Calculated properties

non-crystalline In–Ga–Zn oxide with [In]:[Ga]:[Zn] = 1:4:1, O atom (neighbours Ga at 1.84 Å (which has 4 O), Ga at 1.90 Å (5 O), Ga at 1.91 Å (3 O); 2.96 Å from the defect) at an O vacancy (charge 0; the missing O was bonded to 1 In and 2 Ga; nearest metals Ga at 1.3 Å, Ga at 1.7 Å, In at 2.5 Å, Ga at 3.1 Å and Ga at 3.4 Å) by LAK with a full core hole on r2SCAN geometries (remark: such values missed their lab check; a learned potential made the glass) => defect-induced shift of the same atom's O K-edge onset -0.37 eV, centre-of-gravity shift of the O K-edge absorption spectrum with respect to the same atom in the defect-free cell -0.03 eV
iridium(111) carrying a quarter monolayer of oxygen in fcc hollows, (2×2), band of the rock of CH2 bonded to two C (mixed with the rock of CH3 bonded to C; the lower in wavenumber of 2 such; one mode per cell) at the reacting site after the step Ru(EtCp)2 → C14H17Ru* + H* (Ru(EtCp)2 dissociates at a C-H bond of an ethyl's CH3), 1.0 nm² surface cell by PBEsol (remark: not checked against measurements; the product may have lower forms) => IR intensity per cell from the dynamic dipole normal to the surface 0.2 km/mol
HfZrO4 (space group Pc), Sc on Hf's site next to Ta on Hf's site, an ordered alloy, in its lowest form at each charge by HSE06 (remark: the supercell may bias an open shell's anisotropy; not checked against measurements) => ΔE_f (q = +1, E_F = E_VBM) at a hydrostatic volume change ΔV/V_0 = -1.5% -61 meV, ΔE_f (q = +1, E_F = E_VBM) at a hydrostatic volume change ΔV/V_0 = +1.5% 44 meV, change in defect formation energy at -2% biaxial strain in the (001) plane for charge state +1, with the Fermi level at the VBM -173 meV, change in defect formation energy at +2% biaxial strain in the (001) plane for charge state +1, with the Fermi level at the VBM 64 meV, formation energy relative to the unstrained crystal at -1% strain under [100] uniaxial stress, charge +1, Fermi energy at the valence band edge -15 meV, formation energy relative to the unstrained crystal at +1% strain under [100] uniaxial stress, charge +1, Fermi energy at the valence band edge 2 meV
hydroxylated bixbyite In₂O₃(111) surface with a bridging OH density of 3.4 nm⁻², reaction O-GaCl2* + H2O → O-GaCl(OH)* + HCl (co-reactant's ligand exchange; following O-H* + GaCl3 → O-GaCl2* + HCl; the grafted Ga is bonded to one O and one OH of the surface), 1.78 nm² supercell by ωB97M-V//r2SCAN+rVV10 (remark: r2SCAN+rVV10 missed its lab check on barriers; a lower path may exist; the barrier may be largely the molecule's release from another site) => activation energy from the adsorbed state 1.44 eV, energy of the transition state above the separated reactants 0.36 eV, backward barrier, largest climb from a minimum to a saddle 0.13 eV, E_a,overall incl. desorption (largest energy increase from any state to a later one) 1.74 eV
extra Co atom in low-density amorphous SiO₂, total charge 0, sample mean over the set of cells by r2SCAN (remark: the glass is a bond-switching model) => Co Bader charge, initial configuration of migration 0.38 e, net spin moment at the initial site of the migration path 1 μ_B, first-neighbor distance of Co at the starting point of the migration path 1.75 Å, lattice strain energy of the amorphous network before the migration jump 4.87 eV
W_4 on clean IrO₂(110), no reaction with the surface by RPBE (remark: the same calculation in r2SCAN+rVV10 missed its lab check; may include a change of the surface itself; a larger cell may hold a lower, longer shape; rests on an intact structure that is metastable against reacting with the surface; the thin slab distorts) => energy change on going from the flat-lying to the heaped or upright form -0.36 eV
vapor-phase oxidative addition (OA) step MoI₄ + H₂O → MoH(OH)I₄ by PBE0-D3(BJ)//ωB97X-D3(BJ) (remark: the same calculation in ωB97M-V missed its lab check on transition metals' reaction enthalpies) => Δ_rH(298 K) 101.3 kJ mol⁻¹
an extra Ni atom in organosilicate glass (SiCOH) with one methyl group to three Si, charge -1, Fermi level at mid-gap, mean over cells' lowest sites by r2SCAN (remark: not checked against measurements; the glass is a bond-switching model) => solution energy referenced to bulk Ni 4.90 eV, solution energy referenced to the isolated Ni atom 0.31 eV
the reaction CH3CHCHC(CH3)O* → CH3CCHC(CH3)O* + H* on Al/Cu-terminated η2-CuAl(001) (axes b < c < a) by optB88-vdW//rev-vdW-DF2 (remark: the same calculation in rev-vdW-DF2 missed its lab check) => reaction barrier measured from the adsorbed reactant 1.44 eV, transition-state energy relative to the gas-phase reactant -1.54 eV
non-crystalline In–Ga–Zn oxide with [In]:[Ga]:[Zn] = 2:3:1, O atom (bonded to 3 In and 1 Zn; 3.23 Å from the defect) at an O vacancy (charge 0; the missing O was bonded to 1 In and 2 Ga; nearest metals In at 1.6 Å, Ga at 1.8 Å, Ga at 2.1 Å, In at 2.9 Å and In at 3.6 Å) by LAK on r2SCAN geometries (remark: such values missed their lab check; a learned potential made the glass) => electric quadrupole coupling constant C_Q of the O-17 nucleus -1.38 MHz
bare anatase TiO₂(101), reaction Ti* + ZrCl4(g) → [1 Zr in Ti's place]* + TiCl4(g) at a top Ti atom (originally bonded to 5 O), 1.55 nm² supercell by ωB97M-V//r2SCAN+rVV10 (remark: not checked against measurements) => reaction energy for the conversion step 0.17 eV
SnO₂ (P42/mnm) heavily doped with V to 1.1×10²¹ cm⁻³ (4.17% substitution of Sn), periodic neutral impurities, r2SCAN lattice of the undoped host, spin-orbit coupling neglected by r2SCAN (remark: not checked against measurements; one dopant per cell can't show mixed charge states) => number of delocalized host-band carriers per dopant atom 0.00
surface-hydroxylated α-Al₂O₃(0001) with bridge-bonded OH at an areal density of 15.3 nm⁻², loss peak (mostly the O-H stretch of weakly hydrogen-bonded OH bonded to two Al; the higher in wavenumber of 2 such) in the infrared difference spectrum (after less before, reacting groups only, field normal to the surface, 20 cm-1 line width) of the step O-H* + O-SiMe2(NMe2)* → (O)2SiMe2* + HNMe2 (earlier: SiMe2(NMe2)2 binds at O-H and loses NMe2 as HNMe2), 1.4 nm² surface cell by r2SCAN+rVV10 (remark: such values missed their lab check in r2SCAN+rVV10; the product may have lower forms) => harmonic normal-mode frequency 3894 cm-1
diamond cubic Si (space group Fd-3m), Au on Si's site next to interstitial vanadium (V, which isn't a vacancy), charge +2, spin 1, about C2v symmetry, nucleus: V with 9 Si at 2.45 to 2.77 Å and 1 Au at 2.75 Å, part of the defect and with the most spin by r2SCAN on HSE06 geometries (remark: transition-metal guests' couplings missed their lab check; the orbital term is left out, and may be large) => ⁵¹V isotropic HFCC -13.0 MHz, b(⁵¹V) (A_∥ = a + 2b) 10.6 MHz
wurtzite gallium nitride (space group No. 186), lithium-scandium pair (Li_Ga–Sc_Ga), total magnetization (μB): 1 for q = -1, 0 for q = -2 by HSE06 (remark: such energies were too low in their lab check) => vertical luminescence energy for conduction-band electron capture, initial defect charge -1 1.32 eV, vertical optical ionization energy, electron to the conduction band, initial charge state -2 2.64 eV, vertical emission energy for radiative capture of a hole by the defect in charge state -2 0.57 eV, vertical optical transition energy for hole ionization at q = -1 1.90 eV
gaseous GeMe3(OH), name: hydroxytrimethylgermane by binary-encounter-Bethe (BEB) theory on G0W0 levels//ωB97X-D3(BJ) (remark: not checked against measurements) => electron-impact total ionization cross section (TICS) at 12 eV 0.330 Å², electron-impact total ionization cross section (TICS) at 15 eV 1.67 Å², electron-impact total ionization cross section (TICS) at 20 eV 5.20 Å², electron-impact total ionization cross section (TICS) at 30 eV 10.2 Å², electron-impact total ionization cross section (TICS) at 50 eV 14.2 Å², electron-impact total ionization cross section (TICS) at 70 eV 15.0 Å²
heterostructure of monolayer WS₂ on polar monolayer α-In₂Se₃, √7×√7 on 2×2 cells, rotated by 19°, the polar layer strained to fit, the polar layer's dipole towards WS2, which lies on its fourfold side by rev-vdW-DF2 (remark: not checked against measurements) => valence band edge E_v relative to the vacuum above the top surface -5.530 eV, conduction band edge with respect to the vacuum level above the slab -4.764 eV
orthorhombic antimony trisulfide, interstitial carbon (Cᵢ) by r2SCAN+rVV10 with HSE06 band edges (remark: a lower state may be missing) => transition level (4+/2+) above E_v 0.63 eV, transition level (4+/2+) below E_c 1.20 eV, transition level (2+/2-) above E_v 0.93 eV, transition level (2+/2-) below E_c 0.90 eV
TaCl₅ adsorbed on the CH₃-precovered Si-terminated TaSi₂(101̄2) surface (6.5 CH₃/nm²), supercell area of 1.53 nm² by rev-vdW-DF2 (remark: a rough estimate, and no saddle; the path's top lies elsewhere) => energy barrier for the molecule to penetrate the adlayer, relative to the gas phase 0.43 eV
amorphous In₂O₃ capped with amorphous HfO₂, In atom (bonded to 5 O at 2.07 to 2.24 Å; 3.1 Å from the defect's centre; 3.3 Å into the amorphous In2O3 from the interface) at an O vacancy with added N (charge +4; spin moment 1 μB; 0.3 Å into the amorphous In2O3 from the interface) in a stack by PBEsol ΔSCF on HSE06 geometries (remark: atoms' shifts narrowly missed their lab check; one small model of the interface; includes a wider rearrangement of the stack; atoms move off their sites) => In 3d ΔBE (initial-state part, ref. mean BE inside a-In₂O₃ without the defect) 0.39 eV, screening contribution to the In 3d binding-energy shift with respect to the average inside the a-In₂O₃ without the defect -0.04 eV
first intermediate in the aqueous cleavage of the Si-Si bond of SiH3-SiH3 (a cluster model of silicon) by OH⁻, 1 further explicit water, etchant at 1 mol/L, associative path; at this point: adduct by B3LYP-D4/C-PCM => length of the Si–Si bond to the leaving group 2.357 Å, new-bond length d(Si–O) 1.863 Å, ∠(new bond, bond to LG) 96 degrees
F⁻-mediated splitting of Sc(OH)F(H₂O)-NHSc(OH)₂(H₂O) (ScN model cluster) at its Sc–N bond under aqueous conditions, explicit solvation by 3 further H2O, 1 mol dm⁻³ etchant, mechanism in which the metal first coordinates the new ligand by B3LYP-D4/C-PCM (remark: this method missed its lab check; the metal has fewer neighbors than in many solids, so may react far more easily than its film; the metal may hold too few waters; ωB97M-V's barriers on metals are below measured ones; forms with a further bridge, which can be much lower, were left out) => rise in G at 25 °C evaluated between the same two points as the ωB97M-V barrier 54.5 kJ mol⁻¹
2H-aluminum nitride, nickel dopant on an aluminum site (Ni_Al), charge +1, spin 1, about C3v symmetry, nucleus: N with 1 Ni at 1.89 Å and 3 Al at 1.90 to 1.94 Å, 1.89 Å from the atom with the most spin, mean of 3 alike by HSE06 (remark: may be spin-contaminated) => atomic p spin population ρ_p (PAW sphere) 0.130 electrons
aqueous cleavage of the Si-H bond of SiH3-H by F⁻ with NH4⁺, explicit solvation by 3 extra waters, 1 molar etchant in preassociated form, associative channel by LC-ωPBE-D3(BJ)/SMD//B3LYP-D4 (remark: this method missed its lab check) => relative Gibbs energy of the pre-reactive complex (25 °C, separated reactants as zero) 24.9 kJ mol⁻¹, activation free energy from the separated reactants to the first transition state (Si–F bond formation) at 25 °C 63.6 kJ mol⁻¹, free energy of the adduct intermediate relative to the isolated reactants at 25 °C 55.4 kJ mol⁻¹, relative Gibbs energy of TS2 (Si-H cleavage and H transfer, 25 °C, separated reactants = 0) 92.1 kJ mol⁻¹, ΔG_PC relative to isolated reactants (T = 25 °C) -22.4 kJ mol⁻¹